- zinc-blende ZnSe in F-43m: PBE harmonic mean of the directional hole effective masses 0.221 m₀ [experimental value: hole mass 0.6 m_e (zincblende, 300 K)]
- MgZnSi₂N₄ in P2₁, +0.8% uniaxial strain parallel to [100]: PBE+D3 (remark: doubtful) harmonic mean of the directional hole effective masses 1.263 m₀